DFT results

La2B3Br in P-6m2
functional: r²SCAN
resistivity–mean free path product along the worst axis: 42.5 ×10⁻¹⁶ Ω m²

La2PtCu3 in Fmmm
functional: r²SCAN
resistivity–mean free path product along the worst axis: 16.1 ×10⁻¹⁶ Ω m²

CaFeRuB2 in I-4m2
functional: r²SCAN
resistivity–mean free path product along the worst axis: 525 ×10⁻¹⁶ Ω m²
current spin polarisation P: -73 %

ZnGeAs2 in P-4m2
functional: r²SCAN
resistivity–mean free path product along the worst axis: 538 ×10⁻¹⁶ Ω m²

LaNiAg2 in Cmcm
functional: r²SCAN
resistivity–mean free path product along the worst axis: 35.3 ×10⁻¹⁶ Ω m²

LaAgSi in Immm
functional: r²SCAN
resistivity–mean free path product along the worst axis: 74.6 ×10⁻¹⁶ Ω m²

PrCu2Si2 in I4/mmm
functional: r²SCAN
resistivity–mean free path product along the worst axis: 16.2 ×10⁻¹⁶ Ω m²

MnRh4In3 in P4/mmm
functional: r²SCAN
resistivity–mean free path product along the worst axis: 24.8 ×10⁻¹⁶ Ω m²
current spin polarisation P: 26 %

HfPd6Al5 in Immm
functional: r²SCAN
resistivity–mean free path product along the worst axis: 19.9 ×10⁻¹⁶ Ω m²

La3ScZn4 in P4/mmm
functional: r²SCAN
resistivity–mean free path product along the worst axis: 41.6 ×10⁻¹⁶ Ω m²
current spin polarisation P: -16 %

Ga8Al in P-1
functional: r²SCAN
resistivity–mean free path product along the worst axis: 9.63 ×10⁻¹⁶ Ω m²

Zr4GaC2Sb in P-6m2
functional: r²SCAN
resistivity–mean free path product along the worst axis: 43.1 ×10⁻¹⁶ Ω m²